First-principles data

Fe2O7P2(010) slab [C2/m, monoclinic], 8.0 Å slab by MACE-MPA-0 (machine-learned potential) (remark: doubtful: the cells may differ in a second way, such as a distortion that only some of them made, so their differences needn't come from the stated change) → surface energy σ 0.79 J/m^2
AuSb(110) slab [Fm-3m, cubic], 10.0 Å slab by HSE (remark: doubtful: it includes the strain energy of another functional's geometry) → surface energy σ 0.63 J/m^2
GaPdRh(100) slab [I4mm, tetragonal], 11.6 Å slab by GGA-PBEsol → surface energy σ 2.16 J/m^2
GaRhTiV(110) slab [F-43m, cubic], 6.5 Å slab by MACE-MPA-0 (machine-learned potential) → surface energy σ 1.83 J/m^2
Al3AuRu2(110) slab [P4/mmm, tetragonal], 10.9 Å slab by r²SCAN+SOC (remark: doubtful: it includes the strain energy of another functional's geometry) → surface energy σ 1.85 J/m^2
GeTe4Zn2(101) slab [I-42m, tetragonal], 5.3 Å slab by r²SCAN+SOC (remark: doubtful: it includes the strain energy of another functional's geometry) → surface energy σ 0.23 J/m^2
La2N2Pt(110) slab [I4/mmm, tetragonal], 10.5 Å slab by HSE12+SOC (remark: doubtful: it includes the strain energy of another functional's geometry) → surface energy σ 0.77 J/m^2
O7Sr2Ta2(110) slab [C2/m, monoclinic], 5.6 Å slab by HSE12s+SOC (remark: doubtful: it includes the strain energy of another functional's geometry) → surface energy σ 0.66 J/m^2
ordered Zr0.5Ti0.5N(001) slab [I4_1/amd, tetragonal], 10.9 Å slab by GGA-PBEsol → surface energy σ 1.52 J/m^2
ordered InP0.5As0.5(010) slab [Cm, monoclinic], 10.6 Å slab by HSE → surface energy σ 0.60 J/m^2
ordered In0.2Al0.8P0.4As0.6(100) slab [Imm2, orthorhombic], 8.0 Å slab by HSE → surface energy σ 0.78 J/m^2
ordered CdSe0.5Te0.5(100) slab [Pmn2_1, orthorhombic], 8.9 Å slab by DFT-LDA (remark: doubtful: it includes the strain energy of another functional's geometry) → surface energy σ 0.36 J/m^2
Ba2PdSr3(100) slab [Immm, orthorhombic], 11.0 Å slab by PET-OMAD-S (machine-learned potential) → surface energy σ 0.38 J/m^2
ordered In0.6Al0.4Sb(100) slab [I-4m2, tetragonal], 4.5 Å slab by HSE → surface energy σ 0.41 J/m^2
ordered Ta0.5Nb0.5C(100) slab [P4/nmm, tetragonal], 9.4 Å slab by r²SCAN+SOC (remark: doubtful: it includes the strain energy of another functional's geometry) → surface energy σ 3.25 J/m^2
SSe2Sr3(010) slab [Immm, orthorhombic], 6.1 Å slab by WC → surface energy σ 0.44 J/m^2
TiFeSi [Pnma], (010) surface, 7.7 Å film by GGA-PBEsol → surface energy σ 2.92 J/m^2
Ge6MgRh4(001) slab [I-42m, tetragonal], 4.5 Å slab by rev-vdW-DF2 (remark: doubtful: it includes the strain energy of another functional's geometry) → surface energy σ 1.38 J/m^2
BeLiN(001) slab [P2_1/c, monoclinic], 4.7 Å slab by r²SCAN+D3(BJ)-ATM → surface energy σ 2.86 J/m^2
GaAl2As3 [Cmc21], (100) surface, 12.0 Å film by PBEsol+D3(BJ) (remark: doubtful: it includes the strain energy of another functional's geometry) → surface energy σ 1.05 J/m^2
MnSb2Sr(101) slab [P4/nmm, tetragonal], 12.2 Å slab by HSEsol (remark: not the ground state; doubtful: it includes the strain energy of another functional's geometry) → surface energy σ 0.90 J/m^2
VNiGe [P21/m], (010) surface, 12.1 Å film by PET-OMat-S (machine-learned potential) → surface energy σ 1.86 J/m^2
Zr2CoGe2 [C2/m], (010) surface, 5.9 Å film by r²SCAN+rVV10 → surface energy σ 2.46 J/m^2
Ga2LaY(110) slab [P4/mmm, tetragonal], 20.5 Å slab by optPBE-vdW (remark: doubtful: it includes the strain energy of another functional's geometry) → surface energy σ 1.01 J/m^2
Ba2OsH6 [Fm-3m], (111) surface, 9.2 Å film by GGA-PBEsol → surface energy σ 0.42 J/m^2
CaRh2GaGe [P4/nmm], (100) surface, 4.1 Å film by PET-OMAD-S (machine-learned potential) → surface energy σ 1.25 J/m^2
GaSc2Sn3(101) slab [I4_1/amd, tetragonal], 8.2 Å slab by optPBE-vdW (remark: doubtful: it includes the strain energy of another functional's geometry) → surface energy σ 1.05 J/m^2
AgAu2Mn(100) slab [I-4m2, tetragonal], 4.0 Å slab by HSEsol (remark: doubtful: it includes the strain energy of another functional's geometry) → surface energy σ 1.28 J/m^2
Ag3PSe4(100) slab [Pmn2_1, orthorhombic], 3.9 Å slab by GGA-PBEsol → surface energy σ 0.46 J/m^2
AlNi2Pt6(001) slab [C2/m, monoclinic], 7.7 Å slab by HSE (remark: doubtful: it includes the strain energy of another functional's geometry) → surface energy σ 2.27 J/m^2
Hg3STe2(100) slab [Cmc2_1, orthorhombic], 20.0 Å slab by DFT-LDA (remark: doubtful: it includes the strain energy of another functional's geometry) → surface energy σ 0.35 J/m^2
Fr2NiCl6 [Fm-3m], (110) surface, 10.9 Å film by PET-MAD-S 1.6 (machine-learned potential) → surface energy σ 0.19 J/m^2